Simulation summary

compound	space group	functional	result
ScPS4	P4/nbm	r²SCAN	electronic contribution to the dielectric constant 6.32
NaAuSe	Cmcm	r²SCAN	electronic contribution to the dielectric constant 5.92
Hg(IO3)2	P21	r²SCAN	electronic contribution to the dielectric constant 4.40
Li2GeS3	C2/m	r²SCAN	electronic contribution to the dielectric constant 6.88; lowest zone-centre optical mode frequency 110 cm-1; ω_max(Γ) with LO–TO splitting 413 cm-1; ω_min of the polar optical modes 140 cm-1; birefringence Δn at zero frequency 1.19
CdGeN2	I-42d	r²SCAN	electronic contribution to the dielectric constant 6.29; lowest zone-centre optical mode frequency 118 cm-1; ω_max(Γ) with LO–TO splitting 809 cm-1
ordered Rb0.8K1.2TlCl3	C2/m	r²SCAN	electronic contribution to the dielectric constant 3.24
Li2YIO6	R-3	r²SCAN	electronic contribution to the dielectric constant 3.40; lowest zone-centre optical mode frequency 162 cm-1; ω_max(Γ) with LO–TO splitting 815 cm-1; mean infrared-active phonon frequency 205 cm-1
Lu2Sn2O7	Fd-3m	r²SCAN	electronic contribution to the dielectric constant 4.07; lowest zone-centre optical mode frequency 53 cm-1; ω_max(Γ) with LO–TO splitting 764 cm-1
Rb2Cd2W3O12	R3	r²SCAN	electronic contribution to the dielectric constant 2.87; lowest zone-centre optical mode frequency 30 cm-1; ω_max(Γ) with LO–TO splitting 977 cm-1
KBeBr3	Immm	r²SCAN	electronic contribution to the dielectric constant 2.83
Na2Sn2O3	C2	r²SCAN	electronic contribution to the dielectric constant 4.91; frequency of the lowest-lying optical mode -85 cm-1; ω_max(Γ) with LO–TO splitting 694 cm-1
ordered Rb0.5Na0.5TaO3	Pmm2	PBEsol	electronic contribution to the dielectric constant 5.36; lowest zone-centre optical mode frequency 46 cm-1; ω_max(Γ) with LO–TO splitting 884 cm-1; Na vibrational wavenumber (in phase with its own images) 116 cm-1